Calculations on the (110) surface of intermetallic Ti₃WRu₂ (space group P4/mmm) (8.7 Å thick) with PET-OMAD-S (machine-learned potential) yield a surface energy of 2.6 J/m^2. Calculations on intermetallic Cu₃Ag₃Al₂ (space group Pmm2) with LDA yield an average DOS within approximately ±0.4 eV of the Fermi level of 0.294 states/eV per atom. With PET-OMAD-S (machine-learned potential), we obtain for the (110) surface of CaY₂Se₄ (calcium yttrium selenide) (space group Imma) (8.7 Å thick) a surface energy of 0.4 J/m^2. With PBEsol, we obtain for intermetallic La₃Cu₄Al₃In (space group R3m) an average DOS within approximately ±0.4 eV of the Fermi level of 0.495 states/eV per atom and a mixing enthalpy with respect to I4̄3m La₃Cu₄Al₄ and I4̄3m La₃Cu₄In₄ of 2.562 meV per atom. With r2SCAN, we obtain for Pt3In (space group C2/m) an average DOS within approximately ±0.4 eV of the Fermi level of 0.589 states/eV per atom. With HSE06, we obtain for the (112̄0) surface of ordered Cd₀.₈Zn₀.₂S₀.₂Se₀.₈ (space group R3m) (6.3 Å thick) an ionisation energy of 6.2 eV. With HSE12, we obtain for the (100) surface of Ge₅Si (space group P2₁) (11.8 Å film with H-terminated surfaces) an EA of 3.5 eV. Calculations on the (11-20) surface of Sr3Ni3Ga4 (space group R3m) (10.3 Å film) with r2SCAN yield a calculated E_gap of 0.0 eV. Calculations on the (101) surface of Hf₄SiP (space group P4/mcc) (8.1 Å thick) with r2SCAN+SOC yield a work function φ of 3.4 eV. Calculations on the (010) surface of La3NTeSe (space group P21/m) (6.3 Å film) with HSE06 (remark: doubtful: it includes the strain energy of another functional's geometry) yield a surface energy of 0.8 J/m^2. With LDA, we obtain for Al substituting for Si in V3Mo3Si2 (space group R32) (1 in 8) an average DOS within approximately ±0.4 eV of the Fermi level of 0.572 states/eV per atom. Calculations on Li(Al) in intermetallic WAl₁₂ (space group Im3̄) (1 in every 48 substituted) with r2SCAN+SOC yield an average DOS within approximately ±0.4 eV of the Fermi level of 0.350 states/eV per atom. Calculations on a (100) surface slab of VRhAs (vanadium rhodium arsenide) (thickness ≈ 12 Å) with optB88-vdW yield a net magnetic moment μ of 0.1 Bohr magnetons per atom. Calculations on the (110) surface of intermetallic MgTiIrAl (space group F4̄3m) (17.5 Å thick) with PBEsol yield a work function φ of 4.1 eV. With HSE06, we obtain for Sr(La) in intermetallic La₂Ag₃CuAl₄ (space group C222) (1 in every 6 substituted) a ΔE_sub of 0.9 eV. Calculations on the (101̄0) surface of CoAl₆Ge₂ (cobalt aluminum germanide) (space group P6̄2m) (17.2 Å thick) with HSE06 yield a calculated E_gap of 0.0 eV.